Calculated properties

When SrLaYF8 (C2, #5) is calculated with PBEsol (remark: doubtful: the cell and its end members may not have kept one structure), the ΔE_mix vs. C2/m SrY2F8 and C2/m SrLa2F8 is 8.655 meV atom⁻¹.